| Compound | Symmetry | System | Method | Result |
|---|---|---|---|---|
| PtCu | P4/mmm | - | PBEsol | product of resistivity and electron mean free path in the ab plane 5.929 10⁻¹⁶ Ω m²; ρλ product along [001] 8.437 10⁻¹⁶ Ω m² |
| Ba<sub>2</sub>AuSb | P4/mmm | lattice fixed to that of Sr<sub>2</sub>AuSb | PBEsol | product of resistivity and electron mean free path in the ab plane 44.14 10⁻¹⁶ Ω m²; ρλ product along [001] 19.14 10⁻¹⁶ Ω m² |
| Ti<sub>2</sub>HfSb | P4/mmm | - | r2SCAN | product of resistivity and electron mean free path in the ab plane 14.49 10⁻¹⁶ Ω m²; ρλ product along [001] 13.11 10⁻¹⁶ Ω m² |
| SrCu<sub>2</sub>Sn | R-3m | - | r2SCAN | product of resistivity and electron mean free path in the ab plane 16.07 10⁻¹⁶ Ω m²; ρλ product along [001] 41.05 10⁻¹⁶ Ω m² |
| Sc2HfPd | P4/mmm | - | r2SCAN | product of resistivity and electron mean free path in the ab plane 7.617 10⁻¹⁶ Ω m²; ρλ product along [001] 19.85 10⁻¹⁶ Ω m² |
| AgCu | R-3m | lattice fixed to that of PtCu | optPBE-vdW | product of resistivity and electron mean free path in the ab plane 7.510 10⁻¹⁶ Ω m²; ρλ product along [001] 7.840 10⁻¹⁶ Ω m² |
| IrRu | R-3m | - | LDA | product of resistivity and electron mean free path in the ab plane 3.811 10⁻¹⁶ Ω m²; ρλ product along [001] 4.285 10⁻¹⁶ Ω m² |
| CuSiP2 | P-4m2 | - | r2SCAN | product of resistivity and electron mean free path in the ab plane 16.18 10⁻¹⁶ Ω m²; ρλ product along [001] 31.15 10⁻¹⁶ Ω m² |
| ZrAu | P4/mmm | lattice fixed to that of TiAu | PBEsol | product of resistivity and electron mean free path in the ab plane 5.324 10⁻¹⁶ Ω m²; ρλ product along [001] 7.383 10⁻¹⁶ Ω m² |
| TiN | R3m | - | PBEsol | product of resistivity and electron mean free path in the ab plane 32.62 10⁻¹⁶ Ω m²; ρλ product along [001] 52.26 10⁻¹⁶ Ω m²; energy relative to the rock-salt phase 98.43 meV per atom |
| Rh | R-3m | - | PBEsol | product of resistivity and electron mean free path in the ab plane 4.023 10⁻¹⁶ Ω m²; ρλ product along [001] 4.248 10⁻¹⁶ Ω m² |
| TiIr2Cu | P4/mmm | - | r2SCAN | product of resistivity and electron mean free path in the ab plane 8.052 10⁻¹⁶ Ω m²; ρλ product along [001] 14.13 10⁻¹⁶ Ω m² |
| Ta<sub>2</sub>V<sub>2</sub>CN | P-3m1 | - | PBEsol | product of resistivity and electron mean free path in the ab plane 12.58 10⁻¹⁶ Ω m²; ρλ product along [001] 14.29 10⁻¹⁶ Ω m²; Hill-averaged Poisson ratio 0.286; polycrystalline P-wave velocity 6.126 km/s; isotropic aggregate V<sub>S</sub> 3.356 km/s; elastic Debye temperature θ<sub>D</sub> 486.4 K |
| BaNiCu2 | R-3m | - | r2SCAN | product of resistivity and electron mean free path in the ab plane 10.89 10⁻¹⁶ Ω m²; ρλ product along [001] 29.33 10⁻¹⁶ Ω m² |
| YAu<sub>5</sub> | P4/mmm | - | PBEsol | product of resistivity and electron mean free path in the ab plane 13.32 10⁻¹⁶ Ω m²; ρλ product along [001] 13.25 10⁻¹⁶ Ω m²; Hill-averaged Poisson ratio 0.393; polycrystalline P-wave velocity 3.319 km/s; isotropic aggregate V<sub>S</sub> 1.391 km/s; elastic Debye temperature θ<sub>D</sub> 176.3 K |
| IrRh | R-3m | - | PBEsol | product of resistivity and electron mean free path in the ab plane 3.501 10⁻¹⁶ Ω m²; ρλ product along [001] 3.819 10⁻¹⁶ Ω m² |
| SrMgZnIn2 | I-4m2 | - | PBEsol | product of resistivity and electron mean free path in the ab plane 14.64 10⁻¹⁶ Ω m²; ρλ product along [001] 12.73 10⁻¹⁶ Ω m²; Hill-averaged Poisson ratio 0.319; polycrystalline P-wave velocity 3.533 km/s; isotropic aggregate V<sub>S</sub> 1.821 km/s; elastic Debye temperature θ<sub>D</sub> 206.9 K |
| Ni<sub>3</sub>Si | I4/mmm | - | PBEsol | product of resistivity and electron mean free path in the ab plane 12.44 10⁻¹⁶ Ω m²; ρλ product along [001] 5.222 10⁻¹⁶ Ω m²; structural energy difference relative to the Pm-3m form 52.79 meV per atom |
| HfPdCuSi<sub>2</sub> | I-4m2 | - | PBEsol | product of resistivity and electron mean free path in the ab plane 16.05 10⁻¹⁶ Ω m²; ρλ product along [001] 15.38 10⁻¹⁶ Ω m²; Hill-averaged Poisson ratio 0.323; polycrystalline P-wave velocity 5.384 km/s; isotropic aggregate V<sub>S</sub> 2.751 km/s; elastic Debye temperature θ<sub>D</sub> 375.4 K |
| ZrHf<sub>2</sub>W | P4/mmm | lattice fixed to that of ZrTi<sub>2</sub>W | PBEsol | product of resistivity and electron mean free path in the ab plane 4.241 10⁻¹⁶ Ω m²; ρλ product along [001] 8.170 10⁻¹⁶ Ω m² |
| CuRh<sub>3</sub> | P4/mmm | - | r2SCAN | product of resistivity and electron mean free path in the ab plane 5.507 10⁻¹⁶ Ω m²; ρλ product along [001] 8.209 10⁻¹⁶ Ω m² |
| TaPdCu | P-6m2 | on the lattice of TaNiCu | r2SCAN | product of resistivity and electron mean free path in the ab plane 8.821 10⁻¹⁶ Ω m²; ρλ product along [001] 5.729 10⁻¹⁶ Ω m² |
| TaCo<sub>2</sub>P<sub>2</sub> | P-3m1 | - | PBEsol | product of resistivity and electron mean free path in the ab plane 13.40 10⁻¹⁶ Ω m²; ρλ product along [001] 10.39 10⁻¹⁶ Ω m²; Hill-averaged Poisson ratio 0.309; polycrystalline P-wave velocity 6.250 km/s; isotropic aggregate V<sub>S</sub> 3.283 km/s; elastic Debye temperature θ<sub>D</sub> 467.0 K |
| Lu<sub>2</sub>Rh<sub>3</sub>Ge | R-3m | - | PBEsol | product of resistivity and electron mean free path in the ab plane 22.34 10⁻¹⁶ Ω m²; ρλ product along [001] 6.583 10⁻¹⁶ Ω m²; Hill-averaged Poisson ratio 0.322; polycrystalline P-wave velocity 4.557 km/s; isotropic aggregate V<sub>S</sub> 2.333 km/s; elastic Debye temperature θ<sub>D</sub> 304.4 K |